DFT results

- C20H17GeN (P-1): r2SCAN+rVV10 E_above_hull 196 meV/atom, crystal binding energy relative to isolated atoms 5.16 eV/atom, density 1.48 g/cm^3
- La2Fe2O3S2 (I4/mmm): DFT (r2SCAN) EFG tensor eigenvalue Vzz for S -3.37 ×10²¹ V/m², EFG asymmetry parameter η at the S site 0.00, magnitude of CQ(S) 5.65 MHz, highest S NQR frequency 2.82 MHz